First-principles data

[rev-vdW-DF2] Ir(acetylacetonate)2 adsorbate on the Ir(211) slab, acac: acetylacetonate: shortest bond from adsorbate Ir to surface Ir = 2.57 Å, shortest bond from adsorbate C to surface Ir = 2.15 Å, shortest bond from adsorbate O to surface Ir = 2.00 Å, longest C-C bond length within the adsorbate = 1.51 Å, longest C-O bond length within the adsorbate = 1.39 Å, longest Ir-O bond length within the adsorbate = 2.23 Å